We ran GGA-PBEsol on CsYbI₃ (001) [Pnma] (t_film = 16.6 Å) and found that its surface energy is 0.2 J/m2.
We ran DFT-LDA on a hafnium atom occupying a zirconium lattice site (HfZr) in MgZrAu₆ [C2/m] (on 1 of 4 sublattice sites) and found that its density of states within about 0.4 eV of the Fermi level is 0.358 states/eV per atom.
When a neutral Pt vacancy in Fr2PtTe2 [Immm] (35-atom cell, from the pure elements) is calculated with DFT-LDA (remark: doubtful: it includes the strain energy of another functional's geometry), the defect formation energy is 2.0 eV.
When a neutral O interstitial in In3Ga2Al3P8 [Pm] (32-atom cell) is calculated with r²SCAN+D3(BJ)-ATM, the theoretical widest gap near the Fermi level is 1.461 eV and the theoretical gap between filled and empty levels is 1.461 eV.
When a boron atom occupying a silicon lattice site (BSi) in orthorhombic barium orthosilicate (on 1 of 4 sublattice sites) is calculated with GGA-PBEsol, the net spin moment of the cell is 1 μB and the largest spin moment on one atom is 0.343 μB.
When a neutral H interstitial in BaCuN [P-1] (36-atom cell, from the pure elements) is calculated with r²SCAN, the defect formation energy is 0.2 eV.
When AuCu3-type YPd₃ (111) (t_film = 9.4 Å) is calculated with r²SCAN, the density of states within about 0.2 eV of the Fermi level is 0.387 states/eV per atom.
When the (001) surface of Hf2ZnC [Cmcm] (8.9 Å film) is calculated with r²SCAN, the surface energy is 1.9 J/m2.
We ran r²SCAN+D3(BJ) on V₂CS₂ [P3̄m1] and found that its lattice constant a is 3.045 Å and its lattice constant c is 8.328 Å.
When Mg₃IrCu (110) [Cmcm] (t_film = 8.6 Å) is calculated with r²SCAN, the work function is 3.5 eV.
We ran r²SCAN on V₂CoNi₂Si₄ [P3m1] and found that its volume is 13 Å³/atom.
We ran HSE on Zr₆Ga₂P [P6̄2m] and found that its energy of formation is -0.8 eV/atom.